First-principles data

Ir_Mo defect 2.4 Å beneath the Si-terminated (110) surface of Mo3Si by r²SCAN+rVV10 on rescaled rev-vdW-DF2 geometries (remark: the same calculation in rev-vdW-DF2 missed its lab check on pure metals) => substitution energy of Ir for Mo relative to bulk Ir and bulk Mo 0.42 eV, segregation energy relative to the equivalent site 4.1 Å below the surface (negative if this site is favored) -0.32 eV
amorphous HfO2 with 6.7 F per nm², F atom (bonded to Hf of the surface) of intact adsorbed ClF3, coverage 0.84 per nm² by r²SCAN+rVV10 (remark: one small patch, and a learned potential made the glass; the surface is metastable, as it has a lower form; partly dissociated, with a bond stretched by over 18%; at best metastable, as a reacted form is lower) => adsorbate–substrate bond distance d(F–Hf) 2.14 Å, height z (z = 0 at the top heavy atom of the adsorbate-free surface) -1.6 Å
transition state of the gas-phase ligand exchange SiH(CH3)2(N(CH3)2) + AlH3 → SiH2(CH3)(N(CH3)2) + AlH2(CH3), singlet reaction channel by ωB97X-D3(BJ) => forming Al–C bond length 2.06 Å, Mayer bond order (MBO) of the Al–C bond being formed 0.67
clean AlN(10-10) slab, C atom (in C2H6N; bonded to 3 H and N; C-N 1.43 Å) of reacted ZrCp(NMe2)3 (split into C9H17N2Zr (on Al and N) and C2H6N (on Al)), surface coverage 0.59 nm⁻² by HSE06 ΔSCF on r²SCAN+rVV10 geometries (remark: its lab check passed, but had no case like this; other products may be lower) => C 1s core ionization energy (relative to the vacuum level of the surface with no adsorbate, calibrated using one experimental peak) 290.59 eV
indium zinc oxide (amorphous, 2 In per 1 Zn), O atom (bonded to 3 In; 3.10 Å from the defect) at an O vacancy (charge 0; the missing O was bonded to 3 In and 1 Zn; nearest metals In at 1.6 Å, In at 2.1 Å, In at 2.4 Å, Zn at 2.7 Å and In at 3.7 Å) by r²SCAN (remark: not checked against measurements; a learned potential made the glass; it may ionize in a larger cell; with the core hole its sign may differ) => initial-state ΔBE(O 1s) vs. the O mean in the defect-free film -0.10 eV, initial-state O 1s core-level binding energy shift relative to the same atom in the defect-free structure 0.03 eV
the aqueous cleavage of the Si-O bond of Si(NH2)(OH)2-OSiH3 (a cluster model of silicon oxynitride) by HF with HCl, 3 further explicit waters, etchant at 1 mol/L, its parts already together, associative path by r²SCAN-D4/SMD//B3LYP-D4 (remark: this method missed its lab check) => free energy of the product complex with respect to the isolated reactants at 25 °C -37.4 kJ/mol
the reaction Rh(MeCp)(chd)* + H* → Rh(chd)* + MeCpH* on Rh(211) precovered with 11.2 H per nm², 1.78 nm² cell, MeCpH: 1-methylcyclopentadiene, chd: 1,3-cyclohexadiene by harmonic transition-state theory on RPBE//rev-vdW-DF2 (remark: an adsorbate's ring lies on the surface, and has nearly left its metal; the barrier may be too low, as DFT didn't follow the whole path; only an estimate, as no saddle converged; may be too fast, as any rise to the separated fragments isn't counted) => base-10 logarithm of the per-site forward rate constant in s⁻¹ at 200 °C and unit coverages 4.1, base-10 logarithm of the per-site forward rate constant in s⁻¹ at 300 °C and unit coverages 5.9, base-10 logarithm of the per-site forward rate constant in s⁻¹ at 400 °C and unit coverages 7.1
Ni2Si in Pnma, orthorhombic, W_Si center, element-rich limits at μ_i = μ_i(pure element) or where a vacancy formation energy reaches zero, other compounds neglected by optB86b-vdW on r²SCAN geometries (remark: not checked against measurements) => dissolution energy of W from bulk W (Ni-rich) 1.16 eV, dissolution energy of W from bulk W (Si-rich) 2.77 eV
alpha-quartz GeO2 in P3121, trigonal, Li_Ge center, dopant-favourable growth limit, (Δμ_Li, Δμ_Ge) = (-3.34, -3.08) eV with respect to the elements by r²SCAN with HSE06 band edges (remark: not converged with the cell's size; not checked against measurements) => formation energy (charge +3, Fermi level at VBM) 0.60 eV
Si3N4 in P31c, α-Si3N4-type structure, in tension along [0001], other stresses relaxed by RPBE => tensile Cauchy stress σ at a strain of 25.6% 53.0 GPa, tensile Cauchy stress σ at a strain of 26.2% 52.7 GPa, tensile Cauchy stress σ at a strain of 26.9% 51.8 GPa, tensile Cauchy stress σ at a strain of 27.5% 51.1 GPa
cleavage of cyclo[CH2CH2CH2CH2CH2CH2]* to cyclo[CH2CH2CH2CH2CH2CH]* + H* on C49-TiSi2(021), Si termination, with axis lengths a < c < b by harmonic transition-state theory on rev-vdW-DF2 (remark: this method missed its lab check on barriers) => base-10 logarithm of the forward reaction rate constant in s⁻¹ at 200 °C -0.9, base-10 logarithm of the forward reaction rate constant in s⁻¹ at 300 °C 1.5, base-10 logarithm of the forward reaction rate constant in s⁻¹ at 400 °C 3.2, log10 of the reverse rate coefficient in s⁻¹ per surface site at 300 °C, for unit coverages of the reacting species -1.9, log10 of the reactive uptake coefficient per gas-surface collision at T = 300 °C -10.5
hafnon (HfSiO4), La_Hf center, charge +1, spin 1, about C1 symmetry, nucleus: O with 1 Si at 1.60 Å, 1 Hf at 2.12 Å and 1 La at 2.44 Å, 2.41 Å from the atom with the most spin by HSE06 (remark: the defect's images may have set the spin's place) => PAW-sphere p spin population of the atom 0.082 electrons
NbN in P-6m2, hexagonal, vacancy-mediated migration of Cd, replacing nitrogen, with a nitrogen-site vacancy as its partner by optB86b-vdW on r²SCAN geometries (remark: the same calculation in r2SCAN missed its lab check; an upper bound; a structure wasn't relaxed in its final electronic state) => activation energy of diffusion at a fixed vacancy concentration 2.06 eV
gaseous InCl(NMe3), name: chloro(trimethylamine)indium by G0W0@ωB97X-D3(BJ)//ωB97X-D3(BJ) (remark: not checked against measurements) => binding energy of the occupied level numbered 14 from the HOMO, degenerate sets counted once 23.7 eV, binding energy of the occupied level numbered 15 from the HOMO, degenerate sets counted once 23.7 eV, binding energy of the occupied level numbered 16 from the HOMO, degenerate sets counted once 23.8 eV, binding energy of the occupied level numbered 17 from the HOMO, degenerate sets counted once 29.4 eV
NO adsorbed on Ir(111) precovered with 1.9 (EtCp) per nm², 1.61 nm² cell by RPBE//rev-vdW-DF2 (remark: the same calculation in rev-vdW-DF2 missed its lab check on clean surfaces; the layer rearranges into a lower form than its reference; the clean surface's cell may differ in width) => adsorption energy penalty vs. the clean surface (positive = weaker binding) 0.04 eV
splitting of CH2CCH* into CH2* + CHC* on the mixed hafnium/nitrogen-terminated HfN(100) surface by harmonic transition-state theory on optB88-vdW//rev-vdW-DF2 (remark: the same calculation in rev-vdW-DF2 missed its lab check on barriers) => base-10 logarithm of the forward reaction rate constant in s⁻¹ at 200 °C 0.0, base-10 logarithm of the forward reaction rate constant in s⁻¹ at 300 °C 2.2, base-10 logarithm of the forward reaction rate constant in s⁻¹ at 400 °C 3.7, log10 of the reverse rate coefficient in s⁻¹ per surface site at 300 °C, for unit coverages of the reacting species 8.5
Ti(0001)-supported Pd6 cluster, best structure from the search, no reaction with the substrate by r²SCAN+rVV10 (remark: this method missed its lab check; the slab's magnetism may be an artefact) => E_b/n relative to isolated adatoms (positive = attractive) 0.29 eV, cohesive energy per atom of the adsorbed cluster, including its bonding to the surface, vs. free atoms (positive = bound) 5.27 eV, splitting energy into 3-atom + 3-atom adsorbed clusters 0.59 eV
InAlP2 (space group P-4m2) in which Ge replaces 3.12% of the Al atoms (3.4×10²⁰ cm⁻³), ordered alloy, neutral dopants in a periodic supercell, undoped r2SCAN lattice parameters, without SOC by LAK on r²SCAN geometries (remark: not checked against measurements) => calculated mean energy of the minority-spin Ge s level in the gap (above the valence band edge) 2.23 eV, calculated bottom of the minority-spin Ge s level in the gap (above the valence band edge) 2.01 eV, calculated top of the minority-spin Ge s level in the gap (above the valence band edge) 2.30 eV, filling of the minority-spin Ge s level in the gap 1 %, share on Ge of the minority-spin Ge s level in the gap 28 %
gallium zinc oxide (amorphous, 1 Ga per 1 Zn), Ga atom (with a share of the trapped electrons; neighbours O at 1.87, 1.93 and 1.95 Å; nearest metal Ga at 2.49 Å; 1.63 Å from the defect) at an O vacancy (charge 0; the missing O was bonded to 2 Ga and 2 Zn; nearest metals Ga at 1.2 Å, Ga at 1.6 Å, Zn at 2.4 Å, Zn at 2.4 Å and Zn at 3.4 Å) by LAK on r²SCAN geometries (remark: such values missed their lab check; a learned potential made the glass) => gallium-71 quadrupolar coupling C_Q -19.3 MHz, asymmetry parameter η of the electric field gradient tensor 0.42
Zr–O bond cleavage in Zr(OH)3-OZr(OH)3 (a cluster model of ZrO2) by HF2⁻ in aqueous solution, no further explicit waters, etchant at 1 mol/L, a path on which the metal first binds the new group by LC-ωPBE-D3(BJ)/SMD//B3LYP-D4 (remark: this method missed its lab check; includes the metal's uptake of water; the metal may hold too few waters; with so few waters the separated reactants lie too high, so the etchant seems too reactive; forms with a further bridge, which can be much lower, were left out) => reactant-complex free energy at 25 °C, referenced to the free reactants 7.6 kJ/mol, activation free energy ΔG‡ from the isolated reactants to TS1 at 25 °C (H transfer with formation of the Zr-F bond) 11.9 kJ/mol, Gibbs free energy at 25 °C of intermediate Int1 (after the metal binds a new ligand other than water, before bond cleavage) referenced to the infinitely separated reactants -44.2 kJ/mol, ΔG(separated reactants → transition state 2) for forming the Zr–F bond at 25 °C -29.1 kJ/mol, relative free energy of the bond-intact second intermediate bearing a new non-aqua ligand on the metal (25 °C, sum of isolated reactants set to zero) -102.3 kJ/mol, Gibbs energy ΔG of transition state 3 (hydrogen transfer step) with respect to infinitely separated reactants at 25 °C -36.1 kJ/mol
hexagonal La2O3 in P-3m1, F on O's site next to Si on La's site, charge 0, at a 4-fold site of O, C1 but nearly Cs symmetry, local vibrational mode: the 2nd highest of 2 by PBEsol at r²SCAN's lattice (remark: its lab check passed, but had no case like this) => vibrational frequency in the harmonic approximation 622 cm-1
Sn at the (11-23)[1-100] symmetric tilt boundary in hexagonal close-packed Ru, replacing Ru, 1.21 solute atoms per nm² by PBEsol + Landauer transport (remark: the same calculation in r2SCAN missed its lab check on pure metals' clean boundaries; may not be converged) => additional specific resistance due to the solute 0.003 fΩ m², areal resistance 0.650 fΩ m², mean electron reflectivity 52.9 %, specific Landauer conductance (per unit area) 0.8138 ×10¹⁵ S/m²
4-atom zinc cluster supported on monolayer HfS2 in the 1T phase, no reaction with the surface by PBEsol (remark: the same calculation in r2SCAN+rVV10 missed its lab check) => flat-lying to heaped or upright conversion energy 0.35 eV
indium zinc oxide (amorphous, 1 In per 2 Zn), O atom (bonded to 2 In and 2 Zn; 3.71 Å from the defect) at an O vacancy holding two H (charge +2; as one H on metal and a hydroxyl; the missing O was bonded to 2 In and 2 Zn; nearest metals Zn at 1.9 Å, In at 2.4 Å, Zn at 2.7 Å, In at 2.7 Å and Zn at 3.1 Å) by HSE06 on r²SCAN geometries (remark: such values missed their lab check; a learned potential made the glass) => C_Q(¹⁷O) 2.99 MHz
amorphous oxide with a metal composition of In:Ga:Zn = 2:1:3, random atom, defect-free by HSE06 ΔSCF on r²SCAN geometries (remark: not checked against measurements; a learned potential made the glass) => ΔE_B(Ga 2p) relative to the Ga average in the defect-free film (mean of 14 sites) 0.02 eV, lowest of 14 site-resolved gallium 2p binding-energy shifts, with the gallium mean in the defect-free film taken as zero -0.32 eV, Ga 2p chemical shift with respect to the average Ga 2p binding energy in the defect-free film, highest of 14 sites 0.35 eV, 1σ spread of the Ga 2p core-level binding-energy shift over 14 sites 0.21 eV, mean Ga 2p core-level binding-energy shift over the 9 sites bonded to 4 O (relative to the Ga mean in the defect-free film) 0.09 eV, mean Ga 2p core-level binding-energy shift over the 5 sites bonded to 5 O (relative to the Ga mean in the defect-free film) -0.10 eV
SiH(CH3)3* dissociation to Si(CH3)3* + H* on (CH3)3CN/Mo(110) with 2.9 (CH3)3CN species/nm², cell cross-section 1.75 nm^2 by harmonic transition-state theory on r²SCAN+rVV10//rev-vdW-DF2 (remark: the same calculation in rev-vdW-DF2 missed its lab check on clean surfaces' barriers; any barrier to entering the layer is left out; the saddle is mainly another motion than the bond's breaking; may be too fast, as any rise to the separated fragments isn't counted) => log10(reaction probability per collision from the gas) at 300 °C, site blocking by the layer ignored -5.2
gallium zinc oxide (amorphous, 5 Ga per 1 Zn), Ga atom (bonded to 4 O; to 5 O without the defect; 3.04 Å from the defect) at interstitial H (charge +1; as a hydroxyl; nearest metals Ga at 2.4 Å, Ga at 2.5 Å, Ga at 2.9 Å, Ga at 3.0 Å and Ga at 3.0 Å) by LAK on r²SCAN geometries (remark: such values missed their lab check; a learned potential made the glass) => gallium-71 quadrupolar coupling C_Q -23.8 MHz
indium zinc oxide (amorphous, 1 In per 1 Zn), In atom (bonded to 6 O; 3.71 Å from the defect) at interstitial H (charge -1; as H on metal; nearest metals Zn at 1.7 Å, In at 1.9 Å, Zn at 2.9 Å, Zn at 3.3 Å and Zn at 3.4 Å) by HSE06 on r²SCAN geometries (remark: such values missed their lab check, which had only other elements; a learned potential made the glass; usually not the lowest form at this charge; includes a lasting rearrangement of the glass) => ¹¹⁵In NQCC (C_Q) 78 MHz
unmodified Cu2O (111) surface, ordered monolayer of the carboxylic acid C8H8O2 (R-COOH → RCOO* + H*, R = benzyl, H* on a surface anion), areal density 3.23 nm⁻², 1-molecule supercell by r²SCAN+rVV10 on rev-vdW-DF2 geometries (remark: not checked against measurements; a non-stoichiometric surface may be more stable; protons moved, so the layer isn't quite the equation's product; includes a rearrangement of the surface) => ΔE_rxn per molecule (vs uncoated surface + gas, negative if favourable) -2.02 eV
reaction SiH3CH3* → CH3* + SiH3* on Ru/Si-terminated CsCl-type RuSi(110) precovered with 6.2 CO per nm², cell cross-section 0.97 nm^2 by r²SCAN+rVV10//rev-vdW-DF2 (remark: the same calculation in rev-vdW-DF2 missed its lab check on clean surfaces' barriers; the surface itself rearranges) => transition-state energy relative to the separately adsorbed products 1.42 eV, transition-state energy referenced to the vapour-phase reactant 0.25 eV, transition-state energy relative to that on the clean surface, both referenced to the gas phase 0.66 eV
hydroxyl-terminated β-Ga2O3(010), 5.8 terminal OH and 5.8 bridging OH per nm², reaction O-H* + Ga(NMe2)3 → O-Ga(NMe2)2* + HNMe2 (first ligand exchange), periodic surface cell, 1.37 nm² by ωB97M-V//r²SCAN+rVV10 (remark: not checked against measurements) => adsorption energy before reaction, E(adsorbed) − E(separated) -1.88 eV, energy of the separated products relative to the separated reactants, at the best site found -2.10 eV
indium gallium oxide (amorphous, 2 In per 1 Ga), Ga atom (bonded to 4 O at 1.82 to 1.94 Å) (the higher in coupling of 2 such), quenched sample no. 5, free of defects by LAK on r²SCAN geometries (remark: such values missed their lab check; a learned potential made the glass) => gallium-71 quadrupolar coupling C_Q 26.9 MHz